First-principles data

1. bare monoclinic-phase HfO₂ (001) substrate, F atom (bonded to B, and to Hf of the surface; F-B 1.57 Å, F-surface Hf 2.08 Å) of intact adsorbed BF3, coverage 0.95 per nm²: PBEsol ΔSCF on r2SCAN+rVV10 geometries (remark: not checked against measurements; the surface is metastable, as it has a lower form; partly dissociated, with a bond stretched by over 18%; at best metastable, as a reacted form is lower; a bond of the surface opens) core-level F 1s binding-energy shift (relative to F bonded to B in gaseous BF3) -2.32 eV